Simulation summary

Task: estimate the PBE0-D3(BJ)//ωB97X-D3(BJ) result for dissociative ionization of gaseous B(SiCl3)Cl2 by electron impact to give BCl2 + SiCl3⁺ + 2 e⁻ (remark: not checked against measurements).
Answer: thermochemical threshold energy at 0 K 11.55 eV

Q: What does RPBE on r2SCAN geometries give for substitutional La on the Ta site in amorphous Ta4N5 (unweighted average over sites) (remark: not checked against measurements; a learned potential made the glass; sites were chosen for an easy hop of the host's atom)?
A: The barrier to hop into a neighbouring Ta vacancy is 1.06 eV.

Task: estimate the RPBE-D3//r2SCAN+rVV10 result for Si(100)-(2×1) with one F on each dimer atom and adsorbed Si2H6 (not dissociated, surface concentration 0.85E14 cm-2) (remark: not checked against measurements; at best metastable, as a reacted form is lower in r2SCAN+rVV10).
Answer: adsorption energy (negative if bound) -0.20 eV

Q: What does r2SCAN+rVV10 give for Yb-substituted wurtzite AlN (8.33% cation-site substitution) (cell relaxed to zero stress, single Al44Yb4N48 SQS, lowest-energy polarization inversion path found with no imposed uniformity, 48 f.u.) (remark: 4f levels left out)?
A: The volume per cation site (at the transition state) is 22.07 Å³, the c/a ratio (at the transition state) is 1.604 and the calculated band gap (at the transition state) is 3.93 eV.